{"formula": "RuCoAg2", "sg": "Fm-3m", "xc": "DFT (PBE)", "ρ [g/cm³]": 10.10, "mean NN distance [angstrom]": 2.717, "lattice parameter a [angstrom]": 6.274, "mean bond length between the Ag site and its 8 nearest neighbours [angstrom]": 2.717}
{"formula": "orthorhombic Ga₂AlN₃", "sg": "Cmc2₁", "case": "+1.2% uniaxial strain along [010]", "xc": "WC", "strain energy [meV/atom]": 1.423, "uniaxial tensile stress (negative in compression) [GPa]": 3.429}
{"formula": "tetragonal ZnMg₂O₃", "sg": "I4/mmm", "case": "+1.5% biaxial strain in the (001) plane", "xc": "SevenNet-0 (machine-learned potential)", "V/N [Å3/atom]": 10.0}
{"formula": "monoclinic AlGaInP₃", "sg": "Cm", "case": "+1.6% biaxial strain in the (100) plane", "xc": "DFT (r2SCAN)", "remark": "doubtful", "me* [mₑ]": 0.36}
{"formula": "orthorhombic GeSi₂O₆", "sg": "C222", "xc": "DFT (PBE)", "me* [mₑ]": 0.54}
{"formula": "tetragonal CoTa₂", "sg": "I4/mcm", "xc": "DFT (PBEsol)", "ρ0 × λ (∥ c) [10⁻¹⁶ Ω m²]": 12.42}
{"formula": "hexagonal Co₆WTa", "sg": "P6̄m2", "case": "no spin", "xc": "DFT (PBEsol)", "V/N [Å3/atom]": 11.3}
{"formula": "trigonal ordered Hg₀.₅Mg₀.₅S", "sg": "P3m1", "case": "+1% uniaxial strain along [0001]", "xc": "SevenNet-l3i5 (machine-learned potential)", "V/N [Å3/atom]": 25.2}
{"formula": "Pt3Zn3Sn2", "sg": "P-6m2", "case": "-1.5% biaxial strain in the (0001) plane", "xc": "PET-OMat-S (machine-learned potential)", "V/N [Å3/atom]": 17.0}
{"formula": "trigonal ordered InSe₀.₂₅S₀.₇₅", "sg": "P3m1", "xc": "PET-MAD-S 1.6+D3(BJ) (machine-learned potential)", "G_Hill [GPa]": 16.45, "VRH-averaged elastic modulus E [GPa]": 42.14, "elastic tensor component C11 [GPa]": 76.80, "elastic tensor component C12 [GPa]": 29.21, "elastic tensor component C13 [GPa]": 13.84, "elastic tensor component C33 [GPa]": 41.02}
{"formula": "CaMgF4", "sg": "P4/mmm", "case": "+2% biaxial strain in the (100) plane", "xc": "PET-OMat-S (machine-learned potential)", "strain energy [meV/atom]": 4.311, "direction-averaged in-plane stress σip (positive for tension) [GPa]": 2.744}
{"formula": "tetragonal Ti₃ZnLa₂O₁₀", "sg": "I4̄m2", "xc": "DFT (PBE)", "lattice parameter a [angstrom]": 3.841, "unit cell dimension c [angstrom]": 27.40, "ρ [g/cm³]": 5.313, "mean NN distance [angstrom]": 1.990, "min. La–1NN distance [angstrom]": 2.508, "first-shell La bond distance (max.) [angstrom]": 2.927}